First-principles data

Q: What does r2SCAN on HSE06 geometries give for a Li-for-Zn substitution (LiZn) in ZnGaInO4 (space group No. 10) (row-wise ordering of Ga and Zn, pseudo-C1 defect with charge q = 0 and electron spin S = 1/2)?
A: The integrated spin density summed over all Ga sites is -0.02 electrons, the integrated spin density summed over all In sites is 0.00 electrons, the integrated spin density summed over all Li sites is -0.01 electrons, the integrated spin density summed over all O sites is 1.01 electrons and the integrated spin density summed over all Zn sites is 0.01 electrons.